First-principles data

crystal & system & theory & remark & Arrhenius parameter E_a for the rate constant from the adsorbed state at 250 °C [eV] & log₁₀ of the Arrhenius prefactor for the surface reaction starting from the adsorbed state, in s⁻¹, at 250 °C & lg(k/s⁻¹) for the reaction starting from the adsorbed state, 250 °C & log10 of the gross forward rate per site in s⁻¹ at 250 °C, not corrected for the reverse reaction \\
\hline
aminated m-HfO2(001) (3.8 μ-NH2 and 3.8 μ-OH per nm²) & reaction MoF6 → MoF5* + F*, 1.06 nm² cell, gas at 10 Pa & transition-state theory on r2SCAN+rVV10 & this method missed its lab check on sticking probabilities; includes a surface proton's move; other bonds change too; the slab has a lower form & 0.27 & 12.7 & 10.2 & 4.2 \\